First-principles data

Task: estimate the r²SCAN result for Ba2PtCu6Ga (R-3m).
Answer: Cu quadrupolar coupling constant C$_Q$ (absolute value) 30.3 MHz, highest Cu NQR frequency 15.7 MHz, V$_{zz}$ at the Ga nucleus 7.32 ×10²¹ V/m², asymmetry parameter of the electric field gradient at Ga 0.00, Ga quadrupolar coupling constant C$_Q$ (absolute value) 30.3 MHz and highest Ga NQR frequency 15.1 MHz